AM05 run on L12 LaSn3 finished: mean Fermi velocity = 6.394 10⁵ m/s
WC run on YbPt (space group Pm-3m), under biaxial strain of +1.2% in the (111) plane finished: mean Fermi velocity = 0.348 10⁵ m/s